DFT results

With r2SCAN+SOC, we obtain for the Ti$_5$WGe$_2$Si$_2$(100) surface (space group Cmmm) (3.5 Å slab) a surface energy per unit area of 1.83 J/m2.

Calculations on Pt substituting for Au (site 1 of 3) in Ba3Au4 (space group R-3) (1 in 16) with PBEsol yield a substitutional energy of -0.15 eV.

With r2SCAN+rVV10, we obtain for the NiV$_2$O$_6$(001) surface (space group C2/c) (8.0 Å slab) a max. atomic spin moment m$_s$ of 1.675 μB.

With r2SCAN, we obtain for ZrPtGa (space group P$\bar{6}$2m) a heat of formation of -1.08 eV atom⁻¹.